Calculated properties

GGA-PBEsol run on Zr5CN4 (R-3m) finished: electronic DOS in a window of about ±0.2 eV centered on the Fermi energy = 0.302 states/eV per atom
GGA-PBE run on Ag1 Au3 In2 (C2/m) finished: electronic DOS in a window of about ±0.2 eV centered on the Fermi energy = 0.249 states/eV per atom
GGA-PBEsol run on Hf2WMoN4 (C2/m), at 3 GPa finished: electronic DOS in a window of about ±0.2 eV centered on the Fermi energy = 0.239 states/eV per atom
PBE+D3(BJ) run on I1 Sb1 Ta1 (P3m1) finished: electronic DOS in a window of about ±0.2 eV centered on the Fermi energy = 0.717 states/eV per atom, Fermi velocity averaged over the Fermi surface = 4.186 10⁵ m/s
rSCAN run on Pt3 S1 Se2 Te3, sheet (remark: doubtful) finished: electronic DOS in a window of about ±0.2 eV centered on the Fermi energy = 0.216 states/eV per atom
GGA-PBEsol run on Ag1 Au1 Cu2 (Pmm2) finished: electronic DOS in a window of about ±0.2 eV centered on the Fermi energy = 0.283 states/eV per atom
MS2 run on C3 Ge2 Sn2 V3 (P3m1), keeping the Ge2Si3C3Sn2 lattice finished: electronic DOS in a window of about ±0.2 eV centered on the Fermi energy = 0.444 states/eV per atom, electron spin polarization in an energy window around EF = 33.03 %, maximum spin magnetic moment on a single atom = 1.237 Bohr magnetons
GGA-PBE run on Cu1 O2 Zn1 (P3m1) finished: electronic DOS in a window of about ±0.2 eV centered on the Fermi energy = 0.709 states/eV per atom, Fermi velocity averaged over the Fermi surface = 2.027 10⁵ m/s
GGA-PBEsol run on Cd1 Na4 Tl3 (P-4m2), -3% biaxial strain in (100), no Poisson relaxation finished: electronic DOS in a window of about ±0.2 eV centered on the Fermi energy = 0.256 states/eV per atom
AM05 run on cubic perovskite BaMoO3 (Pm-3m), +2% biaxial strain in the (110) plane, other dimensions held (remark: doubtful: the k-mesh, or the interpolation on it, may be too coarse) finished: electronic DOS in a window of about ±0.2 eV centered on the Fermi energy = 0.395 states/eV per atom
GGA-PBE run on Hg1 Pb1 Se2 (R-3m), P = 6 GPa finished: electronic DOS in a window of about ±0.2 eV centered on the Fermi energy = 0.197 states/eV per atom, Fermi velocity averaged over the Fermi surface = 5.267 10⁵ m/s
GGA-PBEsol run on Li1 Ni1 S2 Se2 (P2/m) finished: electronic DOS in a window of about ±0.2 eV centered on the Fermi energy = 0.552 states/eV per atom
revPBE run on orthorhombic PtSi (Pnma) finished: electronic DOS in a window of about ±0.2 eV centered on the Fermi energy = 0.225 states/eV per atom
PBE+D3(BJ) run on Bi2 Ca2 Zn1 (Ibam) finished: electronic DOS in a window of about ±0.2 eV centered on the Fermi energy = 0.109 states/eV per atom
GGA-PBEsol run on C1 Mg1 Sn1 Te1 (R3m) finished: electronic DOS in a window of about ±0.2 eV centered on the Fermi energy = 0.170 states/eV per atom, Fermi velocity averaged over the Fermi surface = 2.879 10⁵ m/s
LAK run on Hf4ZrCN4 (Imm2) finished: electronic DOS in a window of about ±0.2 eV centered on the Fermi energy = 0.276 states/eV per atom